We ran r2SCAN+U on ZnFe₃O(PO₄)₃ in P2₁/m and found that its P–O nearest-neighbor distance is 1.52 Å, its Fe–O nearest-neighbor distance is 1.84 Å and its Zn–O nearest-neighbor distance is 1.92 Å.
We ran r2SCAN+rVV10 shifted to the HSE06 gap on RbMnPS₄ in I4/mcm and found that its theoretical offset of the absorption onset above the band gap is 0.16 eV, its photon energy at which the direct absorption coefficient reaches 10 μm⁻¹ is 4.38 eV, its α at 589 nm (direct transitions only) is 0.00 per μm and its ideal PCE at 0.5 μm absorber thickness (direct transitions only) is 6.4 %.
When ordered V₂Ga₂.₅Al₀.₅ in P4/m is calculated with r2SCAN, the G-modulus is 76.0 GPa, the Young's modulus of elasticity is 189 GPa, the negative ratio of transverse to axial strain is 0.24, the calculated density is 6.70 g/cm3, the modulus of hydrostatic compression is 122 GPa and the elastic anisotropy (universal index) is 0.82.
We ran r2SCAN on Sc₃Ir₂Ga₄ in C2/m and found that its mean imaginary part of the interband dielectric function from 800 to 2500 nm is 24.